Simulation summary

| crystal | space group | case | theory | remark | principal ¹¹⁹Sn hyperfine coupling constant of smallest magnitude [MHz] | principal ¹¹⁹Sn hyperfine coupling constant of intermediate magnitude [MHz] | tin-119 hyperfine tensor eigenvalue with the largest absolute value [MHz] |
|---|---|---|---|---|---|---|---|
| zincblende GaP | F-43m, #216 | Sn_P, charge +1, spin 1, about C3v symmetry, nucleus: Sn with 4 Ga at 2.53 to 2.65 Å, part of the defect and with the most spin | HSE06 | the ground state is unsure; the isotropic part lacks core polarization | 113 | 113 | 599 |